When cubic PTO is calculated with DFT-PBEsol (remark: doubtful), the electron band mass is 0.64 m_e.